Q: What does r2SCAN+rVV10 give for C₁₂H₁₁N₃O [P2₁]?
A: The average electron effective mass is 6.50 m_e.

Task: estimate the r2SCAN result for Ca₄ErO(BO₃)₃ [Cm].
Answer: average electron effective mass 0.65 m_e

Q: What does r2SCAN give for LiCe₂N₃ [Immm]?
A: The average electron effective mass is 15.00 m_e.

Q: What does r2SCAN+rVV10 give for C₉H₁₀N₄O₄ [P-1]?
A: The average electron effective mass is 4.10 m_e.

Task: estimate the HSE06+SOC result for Cd₂SnGeAs₄ [I-4].
Answer: average electron effective mass 0.04 m_e

Task: estimate the r2SCAN result for SrAg(SeO₃)₂ [C2/c].
Answer: average electron effective mass 11.00 m_e

Q: What does r2SCAN give for KGd(SeO4)2 [P-3m1]?
A: The average electron effective mass is 0.70 m_e.

Task: estimate the r2SCAN+rVV10 result for C₅H₈ClN₅O₆ [P-1].
Answer: average electron effective mass 3.90 m_e